RbTlIn2I4 in P2/m, no. 10
functional: optB88-vdW
remark: doubtful
average electron effective mass: 0.33 mₑ